Simulation summary

SrTaF7(0 1 0) surface (P21/m), 7.2 Å thick by MS-PBEl → electron affinity 3.23 eV
InAs, W_{In}, 1 of 16 replaced by DFT-PBEsol (remark: doubtful) → net spin moment of the cell 1.074 μB, largest spin moment on one atom 0.542 μB
YSc4In3N8 (Pm), V_{Sc}× (site 3 of 4), 32-atom simulation cell by hybrid DFT (HSE06) → calculated widest gap near the Fermi level 1.194 eV, calculated gap between filled and empty levels 0.000 eV, net spin moment of the cell 3 μB, largest spin moment on one atom 0.503 μB
Sc4Al3N7 (Cm), V_{Al}× (site 3 of 3), 42-atom simulation cell by DFT-PBEsol (remark: doubtful: the moment doesn't fit the electron count, so bands are partly filled on this k-mesh) → net spin moment of the cell 0.882 μB, largest spin moment on one atom 0.138 μB
ordered GeS0.4Se0.2Te0.4(0 1 0) surface (Cm), 7.9 Å thick by HISS → ionization energy 5.18 eV
HgZn2S2Te (P3m1), neutral S-on-Te antisite, 24-atom cell, from the pure elements by PET-OMat-S (machine-learned potential) → defect formation energy -0.64 eV
HfSnTe4 (P3m1), Pb substituting for Sn, 1 in 4 by DFT (LDA) (remark: doubtful: it includes the strain energy of another functional's geometry) → substitution energy 0.58 eV
MgAg2SiTe4 (I-42m) by DFT (r2SCAN) → hole mass (harmonic mean over directions) 0.281 m_e, shear modulus (Hill average) 14.37 GPa, Young's modulus (Hill average) 38.87 GPa, elastic constant C11 56.80 GPa, elastic constant C12 38.71 GPa, elastic constant C13 37.13 GPa
ScZrF6 (Fm-3m), Nb substituting for Zr, 1 in 4 by DFT (r2SCAN) → density of states within about 0.4 eV of the Fermi level 0.630 states/eV per atom
HfFeP(1 0 0) surface (Pnma), 6.2 Å thick by MS-PBEl → density of states within about 0.2 eV of the Fermi level 0.728 states/eV per atom
Nb2SiSTe (P3m1) by HSEsol → calculated band gap 0.00 eV
LaFeSi2(0 0 1) surface (Cmcm), 10.0 Å thick by DFT-PBEsol → work function 3.78 eV
ZrNi8Zn3 (P3m1), Al_{Zn} (next to 12 Ni, 1 Zn and 3 Zr), 1 of 9 replaced by PET-MAD-S 1.6 (machine-learned potential) → substitution energy -0.63 eV
MgNb2S4 (Pnnm), Nb_{Mg}×, 28-atom supercell, referenced to the pure elements by DFT-PBEsol → defect formation energy 1.57 eV
Ni3Au2CuSn6(11-20) surface (P-31m), 7.0 Å thick by DFT (r2SCAN) → surface energy 0.97 J/m2
CaPdAuGa2, (100) film, approximately 8 Å thick, indexed in the unit cell of the ordered structure by hybrid DFT (HSE06) → calculated band gap 0.00 eV
TiCu2Sb (P4/mmm), Ti_{Sb}×, 32-atom simulation cell by r2SCAN+D3(BJ)-ATM → density of states within about 0.4 eV of the Fermi level 0.609 states/eV per atom
Hf4C2AsS (P-6m2) by DFT (r2SCAN) → volume 15.3 Å³/atom
La3IrPt2 (C2/m), Fe substituting for Pt (site 1 of 2), 1 in 12 by DFT (r2SCAN) → lattice constant a 13.85 Å, lattice constant b 4.611 Å, lattice constant c 9.820 Å, mean distance from the doped site to its 8 nearest neighbours 2.956 Å, change in volume per atom 0.022 %
Nb4Mo(1 1 0) surface (I4/m), 10.3 Å thick by TASK → density of states within about 0.2 eV of the Fermi level 0.915 states/eV per atom
SrCa8Bi6 (R-3) by DFT-PBEsol → mean electron mass 0.09 m_e
SrHOCl(11-20) surface (P63mc), 6.2 Å thick by AM05 → ionization energy 5.36 eV
K2PdTe2 (Cmc21) by DFT-PBEsol → transverse speed of sound in a polycrystal 1.221 km/s, elastic Debye temperature 128.1 K
Zr2PdNi3Al2 (P3m1), Ge_{Al} (next to 3 Ni and 3 Pd), 1 of 8 replaced by DFT (r2SCAN) → density of states within about 0.4 eV of the Fermi level 0.549 states/eV per atom